Within HSE06 ΔSCF on r²SCAN geometries, a metal with a share of the trapped electrons at interstitial H (charge -1; with two electrons trapped on metals) in amorphous In-Ga oxide (In:Ga = 2:1) (remark: not checked against measurements; a learned potential made the glass; without the cell's charged background, about 0.2 eV higher per unit of positive charge; most sites may ionize in a larger cell; some sites aren't minima in HSE06; most sites include a lasting rearrangement of the glass; most sites are probably less stable than at charge +1) is found to have an average Ga 2p binding energy shift for 10 sites occupied by Ga, with respect to the Ga average in the defect-free film of -0.55 eV, a Ga 2p XPS binding-energy shift from the element's average in the defect-free film (lowest of 10 sites occupied by Ga) of -0.91 eV and a maximum ΔE_B(Ga 2p) over 10 Ga-occupied sites, referenced to the mean for Ga in the defect-free film of -0.18 eV.
Within r²SCAN+rVV10, the reconstructed C54 TiSi2(001) slab with 15.3 S per nm² adsorbed (1.57 nm^2 surface supercell) (remark: a rebuilt layer, which a real surface needn't reach) is found to have a back-bond scission count per cell of 56.
Within HISS, a P dopant on a N site adjacent to the Ga self-interstitial in wurtzite GaN (net magnetization 0 μB (q = +3), 1 μB (q = +2), metastable geometry for q = +2) (remark: one charge is never the lowest (negative U); such values missed their lab check) is found to have a lattice relaxation energy in charge state +3, starting from the relaxed structure of charge state +2 of 0.80 eV, a Huang-Rhys parameter for charge state +3, from the relaxed geometry of charge state +2 of 20, an effective phonon energy ħΩ in charge state +3, along the +3/+2 configuration coordinate of 36 meV, a lattice relaxation energy in charge state +2, starting from the relaxed structure of charge state +3 of 0.71 eV, a Huang-Rhys parameter for charge state +2, from the relaxed geometry of charge state +3 of 18 and an effective phonon energy ħΩ in charge state +2, along the +3/+2 configuration coordinate of 34 meV.
the elementary step SiCl2I* → SiCl2* + I* at the Co/Si-terminated (110) surface of CoSi2 was studied in harmonic transition-state theory on RPBE//rev-vdW-DF2, where its log₁₀ of the forward rate constant k_f (s⁻¹) at 200 °C equals 11.3, its log₁₀ of the forward rate constant k_f (s⁻¹) at 300 °C equals 11.5, its log₁₀ of the forward rate constant k_f (s⁻¹) at 400 °C equals 11.7 and its log10 k_b (s⁻¹ per site, unit coverages) at 300 °C equals 11.6.
gaseous TaCl4F was studied in ωB97X-D3(BJ), where its molecular dipole moment equals 0.07 D.
Within r2SCAN, Si on Al's site next to a vacancy of Al in wurtzite AlN [P63mc] (net spin 3 μB at charge +1 and 2 μB at charge 0) (remark: the spin is unsure; this method missed its lab check) is found to have an E(0/+) - E_VBM of 0.77 eV and a donor ionization energy (0/+) of 4.14 eV.
A Ga dopant on a Si site in 3C-SiC (3C polytype, charge 0, spin 1/2, about C3v symmetry, nucleus: Si with 4 C at 1.87 to 1.89 Å, 4.9 Å from the atom with the most spin, mean of 3 alike) was studied in DD-PBE0 on HSE06 geometries (remark: the isotropic part lacks core polarization), where its Fermi-contact hyperfine coupling a for silicon-29 equals 3.17 MHz and its anisotropic part b of the silicon-29 hyperfine interaction (where A∥ = a + 2b) equals -1.96 MHz.
An O atom (bonded to 1 Ga and 2 Zn at 1.80 to 1.92 Å) in amorphous Ga-Zn oxide (Ga:Zn = 1:2) (defect-free, quenched sample 3) was studied in HSE06 on r²SCAN geometries (remark: such values missed their lab check; a learned potential made the glass), where its ¹⁷O quadrupole coupling constant (C_Q) equals 4.86 MHz.